Simulation summary

ordered Sn₀.₄Si₀.₆C (No. 160)
functional: DFT-PBEsol
electron effective mass: 0.31 m_e